First-principles data

rVV10 run on rhombohedral germanium phosphide (GeP) (R3m, #160), isolated sheet, 1 layer finished: ionization energy = 5.9 eV
r2SCAN+SOC run on tetragonal HfCuSiAs (P4/nmm, #129), (100) surface plane, 7.2 Å film finished: computed bandgap energy = 0.0 eV
SevenNet-l3i5 (machine-learned potential) run on orthorhombic Ba₄SO₃ (Cmce, #64) finished: formation energy = -2.3 eV atom⁻¹
PET-OMat-S (machine-learned potential) run on monoclinic Ba₂GeTe₄ (P2₁/m, #11) finished: polycrystalline shear modulus in the Voigt-Reuss-Hill approximation = 7.81 GPa, isotropic Young's modulus in the Voigt–Reuss–Hill (VRH) scheme = 20.71 GPa, highest Gamma-point phonon wavenumber of the calculated cell = 221.4 cm^-1, Poisson's ratio νH in the Hill approximation = 0.327, polycrystalline longitudinal sound velocity = 2.428 km s⁻¹, transverse acoustic velocity vT in polycrystalline form = 1.232 km s⁻¹
r2SCAN run on V2MoMn (Fm-3m), Ti substituting for V, 25% Ti finished: electronic DOS in a window of about ±0.4 eV centered on the Fermi energy = 0.793 states/eV per atom
r2SCAN run on monoclinic PtNi₆Zn₂ (C2/m, #12) finished: lattice parameter a = 8.005 angstrom, lattice constant b = 3.594 angstrom, unit-cell edge length c = 7.645 angstrom, crystal density = 10.79 g/cm3, avg. NN distance rNN = 2.473 angstrom, cell angle beta (conventional cell) = 108.3 degrees
HSE06 run on monoclinic MgBeSe₂ (Cm, #8), point defect Vac_Se[0] (next to 1 Be), 48-atom cell, from the pure elements finished: E_form = 4.0 eV
HSE06 run on NbMn₂S₆, point defect As_S (next to 1 Mn and 2 Nb) in a sheet, 1 in 18 finished: electronic DOS in a window of about ±0.4 eV centered on the Fermi energy = 0.060 states/eV per atom, spin polarization near EF = 70.96 %, maximum site-projected spin moment = 3.874 μB
r2SCAN+D4 run on tetragonal barium cuprate (BaCuO₂) (P4/mmm, #123), point defect Vac_Cu[0], 32-atom cell finished: electronic DOS in a window of about ±0.4 eV centered on the Fermi energy = 0.389 states/eV per atom
HSE06 run on hexagonal HfNbCS (P6̄m2, #187), point defect Ta_Nb, 1 in 8 finished: ΔE_sub = 0.2 eV
PBEsol+U run on KMnF4 (P21/c) finished: total magnetic moment per atom = 0.7 μB/atom
LDA run on orthorhombic Sr₂LaNbN₄ (Pmn2₁, #31), point defect Vac_Nb[0], 32-atom cell, from the pure elements (remark: doubtful: it includes the strain energy of another functional's geometry) finished: E_form = 13.6 eV